compound  symmetry  case  functional  remark  result
NbN(100) surface carrying 7.7 adsorbed hydrogen atoms per nm², with no adsorbates beforehand  -  cell area 0.78 nm²  r²SCAN+rVV10  a rebuilt layer, which a real surface needn't reach  mean Bader charge (added H bonded to 1 N) 0.40 e; mean H-N bond length (added H bonded to 1 N) 1.020 Å
As vacancy with 2 added F near the interface of Al₂O₃ on As-terminated GaAs(001)  -  in the GaAs, 0.7 Å away from interface 1 with Al₂O₃, top (001) face, arsenic termination  TASK  one site in one model; shallow levels aren't counted; includes a wider rearrangement of the stack; the defect moves or rebonds away from this site  stable charge with the Fermi level at the VBM of GaAs 1 e; stable charge with the Fermi level at the CBM of GaAs -1 e
initial intermediate in aqueous-phase Si–O bond breaking by H₃PO₄ in the Si(OH)F₂–OSiH₃ cluster model of SiO₂  -  2 further explicit waters, etchant at 1 mol/L, associative path; at this point: adduct  ωB97M-V/SMD//B3LYP-D4  -  Si-O Wiberg bond order (bond to the leaving group) 0.66; intrinsic atomic orbital charge on the central Si 1.98 e; intrinsic atomic orbital charge on the leaving O -1.00 e
polar orthorhombic (Pca21) Hf0.5Zr0.5O2 with Eu on 6.25% of the cation sites and compensating vacancies on 1.56% of the O sites  -  stress-free, one quasi-random Hf15Zr15Eu2O63 cell, uniform polarization reversal through the tetragonal structure  PBEsol  not checked against measurements; the tetragonal structure is distorted  switching barrier 48.2 meV per formula unit; energy of the reversed state relative to the start, with the dopants left in place 21.7 meV per formula unit; spontaneous polarization (half the charge switched along c) 49.1 μC/cm²
V_O near the SiO₂/Si₀.₅Ge₀.₅(001) interface, Si₀.₅Ge₀.₅ strained to Si  -  0.9 Å into the Si0.5Ge0.5 from interface 1, total charge 0, reaction: Si-Si + HF → Si-F + H-Si  r2SCAN  one path at one site in one model; the reactants have a lower arrangement; only H's modes are counted, with one too many at the saddle; not checked against measurements  zero-point correction to the forward barrier (with hydrogen) -0.078 eV; zero-point correction to the forward barrier (with deuterium) -0.055 eV; zero-point correction to the reverse barrier (with hydrogen) -0.003 eV; zero-point correction to the reverse barrier (with deuterium) -0.002 eV; zero-point correction to the reaction energy (with hydrogen) -0.075 eV; zero-point correction to the reaction energy (with deuterium) -0.053 eV
perovskite SrHfO3 with 2 Gd for Sr and 1 Sr vacancy in 8 formula units  -  lowest arrangement found, stress-free, space group Pm, pseudocubic axes a ≤ b ≤ c, single domain at 0 K and fixed strain  PBEsol  the same calculation in r2SCAN+rVV10 missed its lab check  mean static permittivity 25.0; static permittivity along a 27.6; static permittivity along b 24.3; static permittivity along c 23.1
monoclinic ZrO₂  -  complex of an yttrium-for-zirconium substitution and a silicon-for-zirconium substitution, charge 0, spin 1/2, about C1 symmetry, nucleus: Zr with 7 O at 2.03 to 2.28 Å, 4.24 Å from the atom with the most spin  HSE06  a lower, rearranged state exists  quadrupole coupling eQVzz/h of ⁹¹Zr 25.2 MHz; field-gradient asymmetry η 0.44; net spin on the atom (in its Voronoi cell) 0.009 electrons; net s spin on the atom (in its PAW sphere) 0.004 electrons; net p spin on the atom (in its PAW sphere) 0.003 electrons; net d spin on the atom (in its PAW sphere) 0.003 electrons
α-quartz SiO₂  -  complex of a sulfur-for-oxygen substitution and a hafnium-for-silicon substitution, charge +3, spin 1/2, about C1 symmetry, nucleus: S with 1 O at 1.58 Å and 1 Si at 2.34 Å, part of the defect and with the most spin  HSE06  the isotropic part lacks core polarization  principal ³³S hyperfine value (smallest in size) -42.3 MHz; principal ³³S hyperfine value (middle in size) -48.7 MHz; principal ³³S hyperfine value (largest in size) 196 MHz
ordered Hf₀.₅Zr₀.₅O₂  Pc  complex of a vacant zirconium site and a tantalum-for-hafnium substitution, polar orthorhombic phase, Hf and Zr in alternate (001) planes, charge -1, atom: Ta with 7 O at 1.90 to 2.29 Å, part of the defect  r²SCAN ΔSCF  such values missed their lab check, which had only other elements; the frozen core may make Ta's shifts 10 to 20% too large  core-level Ta 4f binding-energy shift (relative to Ta on Hf's site at charge +1) -0.66 eV; initial-state part of the Ta 4f shift (relative to Ta on Hf's site at charge +1) -0.68 eV; final-state (screening) part of the Ta 4f shift (relative to Ta on Hf's site at charge +1) 0.02 eV
amorphous gallium zinc oxide with an atomic Ga:Zn ratio of 1:1  -  O atom (bonded to 2 Ga and 1 Zn; 3.60 Å from the defect) at interstitial H (charge +1; as a hydroxyl; nearest metals Zn at 2.5 Å, Ga at 2.5 Å, Zn at 2.5 Å, Zn at 2.6 Å and Ga at 2.8 Å)  LAK on r²SCAN geometries  such values missed their lab check; a learned potential made the glass; includes a lasting rearrangement of the glass  quadrupole coupling C_Q of ¹⁷O -5.34 MHz
Ge(100)-2×1 saturated with one SH and one H per dimer (SH groups aligned on one side of the row)  -  band of the bend of SH bonded to Ge (the higher in wavenumber of 2 such; one mode per cell) at the reacting site before the step S-H* + SiMe3(NMe2) → S-SiMe3* + HNMe2, simulation cell of 1.3 nm²  r²SCAN+rVV10  -  harmonic wavenumber 735 cm-1; harmonic wavenumber with D in place of H 534 cm-1
La₂Hf₂O₇ in non-crystalline form  -  reaction La-O + NH3 → La-NH2 + H-O of one molecule with one La-O bond, mean of representative bonds, n = 3  r²SCAN on r²SCAN+rVV10 geometries  the same calculation in r2SCAN+rVV10 missed its lab check on reaction energies; a learned potential made the glass; the search is unsure in glasses with a metal; at some sites the attacked bond doesn't fully break; at some sites it includes a lasting rearrangement of the glass; at some sites the energy may include a settling of the glass  reaction energy (from the free gas and the empty glass, negative if favourable) 1.44 eV